DFT results

wurtzite-derived Zn2PN3 (+2% biaxial strain parallel to (010), zero out-of-plane strain) was studied in r²SCAN, where its total energy per atom referenced to zero strain equals 11.59 meV/atom and its average in-plane normal stress (+ tensile, − compressive) equals 8.515 GPa.
orthorhombic germanium monosulfide (+3% shear, axes [010] and [100]) was studied in BEEF-vdW, where its total energy per atom referenced to zero strain equals 0.811 meV/atom and its shear stress τ equals 0.368 GPa.
Within MACE-MPA-0 (machine-learned potential), BaAg2SnS4 (I222, No. 23) (ε = -3.6% along [010], all other strain components zero) is found to have a total energy per atom referenced to zero strain of 4.582 meV/atom and a longitudinal stress in uniaxial tension (+) or compression (−) of -1.671 GPa.
Fe3Ge (Fm-3m) (+1% biaxial strain in the (110) plane) was studied in MACE-MPA-0 (machine-learned potential), where its total energy per atom referenced to zero strain equals 2.454 meV/atom and its average in-plane normal stress (+ tensile, − compressive) equals 3.205 GPa.
Y3ScO6 (R-3, No. 148) (uniaxially strained by -1% along [11-20]) was studied in GGA-PBEsol, where its total energy per atom referenced to zero strain equals 0.818 meV/atom and its longitudinal stress in uniaxial tension (+) or compression (−) equals -1.886 GPa.
GaAl3SbAs3 (R3m, No. 160) (uniaxially strained by -3.6% along [1-100]) was studied in GGA-PBEsol, where its total energy per atom referenced to zero strain equals 9.879 meV/atom and its longitudinal stress in uniaxial tension (+) or compression (−) equals -3.564 GPa.
strontium pyrophosphate (C2/m, No. 12) (+2.25% shear, axes [001] and [010]) was studied in GGA-PBEsol, where its total energy per atom referenced to zero strain equals 0.749 meV/atom and its shear stress τ equals 0.729 GPa.
half-Heusler titanium cobalt antimonide (uniaxially strained by -3% along [110]) was studied in PET-OMAD-S (machine-learned potential), where its total energy per atom referenced to zero strain equals 8.487 meV/atom and its longitudinal stress in uniaxial tension (+) or compression (−) equals -5.510 GPa.